Within HSE06@PBE, rutile magnesium fluoride ((001) in-plane biaxial strain of -1.5%) is found to have a calculated band gap of 9.21 eV. In the lab, unstrained MgF2 (P42/mnm) shows an optical gap of 11.8 eV (single crystal, approximate one-photon absorption edge).
Within GGA-PBE, Sn2Cu12SiGe [Fmm2] ((010) in-plane biaxial strain of -1%) is found to have a lattice constant a of 8.420 Å, a lattice constant b of 11.20 Å, a lattice constant c of 9.200 Å, a density of 8.428 g/cm³, a mean distance to the nearest neighbour of 2.583 Å and a shortest distance from Ge to its first shell of neighbours of 2.605 Å.
AgAsSe2 [R-3m] was studied in DFT-LDA, where its density of states within about 0.2 eV of the Fermi level equals 0.196 states/eV per atom and its mean Fermi velocity equals 5.771 10⁵ m/s.
CdMgGe [I-4m2] was studied in SevenNet-0 (machine-learned potential) (remark: doubtful: it relaxed to a cell whose proportions differ from the given one's by over 8%), where its volume equals 23.6 Å³ per atom.
MoIr [P-3m1] was studied in SevenNet-l3i5 (machine-learned potential), where its energy of formation equals 0.11 eV per atom.
Within PET-OMat-S (machine-learned potential), Fe4Co [I4/mmm] is found to have a volume of 11.5 Å³ per atom.
Ru2SnSi [P-6m2] was studied in PET-OMat-S (machine-learned potential), where its energy of formation equals -0.01 eV per atom.
Within r²SCAN, Ga3Al4N5As2 [R3m] is found to have a density of states within about 0.4 eV of the Fermi level of 0.147 states/eV per atom.